{"formula": "gaseous GeH3(SiMe3)", "case": "name: (trimethylsilyl)germane", "xc": "ωB97M-V//ωB97X-D3(BJ)", "remark": "not checked against measurements", "adiabatic ionization energy [eV]": 8.46}